DFT results

aqueous-phase scission of the Si-O linkage by HF in the Si(CH<sub>3</sub>)(OH)<sub>2</sub>-OSiH<sub>3</sub> cluster representing a low-κ SiCOH dielectric, 6 added explicit waters, c(etchant) = 1 mol/L, along the associative path by r2SCAN-D4/SMD//B3LYP-D4 (remark: this method missed its lab check) => activation free energy at 25 °C (largest rise from the reactants or any earlier minimum) 54.6 kJ/mol, log10 k (Eyring, per bond, k in s⁻¹, 25 °C, 1 M etchant) 3.2
reaction Mo(CH2CHCH2)Cp(CO)2* + H* → MoCp(CO)2* + CH3CHCH2* on Mo(111) by optB88-vdW//rev-vdW-DF2 (remark: the same calculation in rev-vdW-DF2 missed its lab check; the saddle is only one stage's, and another may be higher; the barrier may be far too high, as the path may not begin at the reactant's lowest pose; DFT didn't follow the whole path) => activation barrier with respect to the separately adsorbed reactants 1.19 eV
interstitial W in amorphous Ta<sub>3</sub>N<sub>5</sub>, averaged over the lowest-energy site in each cell by DD-PBE0 on r2SCAN geometries (remark: not checked against measurements; a learned potential made the glass; charge or spin leaves the guest in some cells; an electronic state is unsure) => transition level (+2/+4) above E<sub>v</sub> 1.50 eV
MoO<sub>2</sub>Cl<sub>2</sub> adsorbate on the clean (111) surface of silver, associative (non-dissociative) adsorption at 0.87 nm⁻² by r2SCAN+rVV10 => adsorbate charge state from Bader charge analysis (net charge, electron gain negative) -0.69 e, ΔΦ 0.79 eV
MgO, N<sub>O</sub>–Ti<sub>Mg</sub>, charge 0, C4v symmetry, local vibrational mode: the only one, mainly a stretch of Ti-N by r²SCAN (remark: its lab check passed, but had no case like this) => ν<sub>harm</sub> 780 cm-1, localised-mode wavenumber in the harmonic approximation for ¹⁵N rather than ¹⁴N on the defect's N site 761 cm-1, harmonic ν̃ (⁴⁶Ti in place of ⁴⁸Ti at one Ti 1.89 Å from the defect's N) 781 cm-1
gas-phase oxidative-addition TS for Pt(CH<sub>3</sub>)<sub>2</sub>(CO) + CH<sub>3</sub>CH<sub>2</sub>I → Pt(C<sub>2</sub>H<sub>5</sub>)(CH<sub>3</sub>)<sub>2</sub>I(CO), singlet reaction channel by ωB97X-D3(BJ) => magnitude of the imaginary wavenumber 294 cm-1, Hirshfeld charge of the first reactant fragment -0.07 e
amorphous In-Ga-Zn-O (In:Ga:Zn = 3:1:1), In atom (with a share of the trapped electrons; neighbours O at 2.03, 2.26 and 2.30 Å; nearest metal Ga at 2.66 Å; 1.45 Å from the defect) at an O vacancy (charge 0; the missing O was bonded to 2 In and 1 Ga; nearest metals In at 1.4 Å, Ga at 1.8 Å, In at 2.9 Å, In at 3.3 Å and Zn at 3.5 Å) by LAK on r2SCAN geometries (remark: such values missed their lab check, which had only other elements; a learned potential made the glass; includes a lasting rearrangement of the glass) => ¹¹⁵In quadrupolar coupling constant C_Q -525 MHz, η<sub>Q</sub> 0.42
vitreous GeS<sub>2</sub>, reaction S-S + NH3 → S-NH2 + H-S of one molecule with one S-S bond, representative site, S–S bond 2.06 Å, attacked S bound to 1 S and 1 Ge, leaving S bound to 1 S and 1 Ge at 94° to the bond by transition-state theory on r2SCAN+rVV10 (remark: not checked against measurements; a learned potential made the glass; other bonds change too; may be several orders of magnitude too high; the highest of 2 saddles; includes the molecule's move from another atom, where it may react more easily; no tunnelling or back reaction) => log10(k/s⁻¹) at 25 °C, with the molecule already next to the bond -23.4